Simulation summary

Compound	System	Theory	Remark	Average initial-state Ga 1s binding energy shift of the 23 atoms coordinated by 4 O, relative to the average over all Ga atoms [eV]
InGaZnO4 in a low-density amorphous state at 5.24 g/cm³	24 Ga atoms, pristine structure from quench run 5	r2SCAN	not checked against measurements; a learned potential made the glass	-0.02